r2SCAN+rVV10 with HSE06 band edges gives the CaO(100)/TiO$_{2}$(112) [I4$_{1}$/amd] heterointerface a valence offset (film less substrate) of 2.60 eV and a conduction offset (film less substrate) of 4.32 eV.
r2SCAN+rVV10 with HSE06 band edges predicts that the SrZn$_{2}$P$_{2}$(10$\bar{1}$1)/Cs$_{2}$HgO$_{2}$(110) heterointerface has a valence offset (film less substrate) of 2.87 eV and a conduction offset (film less substrate) of 0.904 eV.
r2SCAN+rVV10 with HSE06 band edges gives R-3 CrI3(0001) on P63/mmc MoTe2(0001) a valence offset (film less substrate) of -0.702 eV and a conduction offset (film less substrate) of -0.432 eV.
r2SCAN+rVV10 with HSE06 band edges gives the MgCl$_{2}$(0001)/FeP$_{2}$(010) heterointerface a valence offset (film less substrate) of -2.55 eV and a conduction offset (film less substrate) of 2.84 eV.